Computed values

- Na2LiSb (Cmcm): DFT (PBE) energy of formation -0.45 eV per atom